DFT results

## bare Si(100), with buckled dimers (p(2×2)), C atom (bonded to H, O and 2 C) of intact adsorbed AlMe2(OiPr), coverage 0.85 per nm²
r2SCAN+rVV10 results
remark: at best metastable, as a reacted form is lower
C–H bond length: 1.10 Å
C–O bond length: 1.48 Å
carbon–carbon bond length: 1.51 Å
vertical offset Δz from the highest non-H atom of the pre-adsorption surface: 2.2 Å

## Zr-for-Al substitution at the Σ5 (310)[001] symmetric tilt grain boundary in NiAl of CsCl type, most stable solute configuration, Γ = 1/0.78 atoms/nm²
DFT-r2SCAN results
nearest Ni neighbor distance of the Zr solute: 2.52 Å
nearest Al neighbor distance of the Zr solute: 2.94 Å
Voronoi atomic volume of segregated Zr: 14.7 Å^3

## amorphous SiO<sub>2</sub> surface with 4.1 OH nm⁻², etch step (*O)3Si(OH) + COF2(g) → (*O)3SiF + COF(OH)(g) (COF2 replacing OH), initial d(Si–O) = 1.59, 1.61, 1.64, 1.65 Å at one Si site, 1.45 nm² supercell
r2SCAN+rVV10 results
remark: one patch of a glass that a learned potential made; one site of one small amorphous model; the surface is metastable, as it has a lower form
length of the newly formed Si-F bond in the product: 1.58 Å

## Sn at the Σ3 [1-10] symmetric tilt grain boundary with (111) boundary plane in bcc Mo, with 1.45 solute atoms per square nanometre
DFT-PBEsol results
remark: the same calculation in r2SCAN missed its lab check
ΔE<sub>seg</sub> of the lowest-energy segregation site vs. the most stable bulk Mo site (negative = favourable): -0.99 eV